Calculated properties

Task: estimate the DFT-PBEsol result for PrZn$_{3}$Si$_{2}$ (praseodymium zinc silicide) (P6/mmm).
Answer: electronic density of states near the Fermi level (within about 0.4 eV) 1.329 states/eV per atom, spin polarization near the Fermi level 63.24 % and largest atomic spin magnetic moment 2.034 μB

Q: What does PET-OMat-S (machine-learned potential) give for YAu$_{4}$In intermetallic (F$\bar{4}$3m)?
A: The volume per atom is 20.7 Å3/atom.

Q: What does DFT-PBE give for the (10-10) surface of NiZnSn2 (P-3m1) (14.4 Å film)?
A: The electronic density of states near the Fermi level (within about 0.2 eV) is 0.437 states/eV per atom.

Experimentally, Ni2B (I4/mcm) has a = 4.989, c = 4.246 Å (CuAl2 type, X-ray powder diffraction).
Task: estimate the DFT-r2SCAN result for Ni$_{2}$B (nickel boride) (I4/mcm).
Answer: a 4.929 Å and unit-cell parameter c 4.214 Å

Task: estimate the DFT (LDA) result for tetragonal cerium iron silicide CeFe₂Si₂ (I4/mmm, tetragonal).
Answer: ΔE$_{f}$ -0.75 eV atom⁻¹

Task: estimate the PBE+D3(BJ) result for Sn$_{4}$S$_{5}$Te$_{3}$ (Cm).
Answer: a 25.29 Å, cell parameter along the b axis 3.804 Å, unit-cell parameter c 6.605 Å and β (conventional cell) 103.2 °

Q: What does revPBE give for La$_{2}$FeCoSi$_{2}$ (lanthanum iron cobalt silicide) (P$\bar{4}$m2)?
A: The electronic density of states near the Fermi level (within about 0.4 eV) is 0.667 states/eV per atom.

Task: estimate the PET-OMAD-S (machine-learned potential) result for InGa$_{2}$P$_{3}$ (indium gallium phosphide) (Cmc2$_{1}$).
Answer: excess enthalpy over a mechanical mixture of P63mc GaP and P63mc InP 4.032 meV per atom